Within hybrid DFT (HSE06), Ba$_3$SSe$_2$ [P-3m1] is found to have a calculated smallest direct gap of 3.133 eV.

CdMgTe$_2$ [P-4m2] (+2.4% biaxial strain in the (001) plane, other dimensions held) was studied in DFT-LDA, where its calculated smallest direct gap equals 1.056 eV.

Within DFT-LDA, LiAgO2 [Pmna] (on the lattice of PdAgO2) (remark: doubtful: the gap is so narrow that the bands may be crossed or inverted) is found to have a calculated smallest direct gap of 0.791 eV.

Br$_4$I$_2$NbO$_2$Ta [Cm] (-0.8% uniaxial strain along [001]) was studied in r2SCAN+rVV10, where its calculated smallest direct gap equals 1.226 eV.

Within HLE16, strontium titanate (SrTiO$_3$) [P2$_1$/m] (+3% uniaxial strain along [001]) is found to have a calculated smallest direct gap of 3.850 eV. In the lab, unstrained SrTiO3 (cubic perovskite) shows a smallest direct gap of 3.75 eV (Γ-Γ).

S$_4$SnTi [P3m1] (-1% biaxial strain in the (0001) plane) was studied in HISS, where its calculated smallest direct gap equals 1.797 eV.

Within AM05, tetragonal MgAg2SiTe4 [I-4] is found to have a calculated smallest direct gap of 0.867 eV.

BiCs$_2$PSr$_2$ [P4mm] (+1.5% biaxial strain in the (100) plane) was studied in hybrid DFT (HSE06), where its calculated smallest direct gap equals 1.406 eV.